First-principles data

We ran a fit to the RPA's screening (on r²SCAN's bands) on Ruddlesden–Popper Cs2SnI2Cl2 (space group I4/mmm) and found that its inverse range of the screening is 1.10 Å⁻¹.
When CaSn2I6 (space group R-3m) is calculated with a fit to the RPA's screening (on r²SCAN's bands), the inverse range of the screening is 1.12 Å⁻¹.
We ran a fit to the RPA's screening (on r²SCAN's bands) on defect chalcopyrite CdAl$_2$S$_4$ and found that its inverse range of the screening is 1.24 Å⁻¹.
When Al3PSe3 (space group Pm) is calculated with a fit to the RPA's screening (on r²SCAN's bands), the inverse range of the screening is 1.19 Å⁻¹.